- Cs2NaCeF6 (Fm-3m): r2SCAN+U enthalpy of formation -3.56 eV/atom